Computed values

Formula & Theory & Nearest-neighbour distance to Hf at the saddle point for the most facile hop [angstrom] & Transition-state height above the clean surface's topmost atom, for the lowest-barrier hop [angstrom] & Adatom local spin magnetic moment, magnitude, by Hirshfeld analysis at the saddle of the minimum-barrier hop [μ_B] \\
\hline
individual Ag atom on the (0001) surface of Hf & DFT (PBEsol) & 2.74 & 2.12 & 0.00 \\